{"formula": "gallium aluminum phosphide GaAl5P6", "sg": "P31m", "xc": "r²SCAN+rVV10", "bulk modulus K [GPa]": 91}
{"formula": "CuSr2SiH", "sg": "P6_3/mmc", "xc": "r²SCAN+rVV10", "bulk modulus K [GPa]": 35}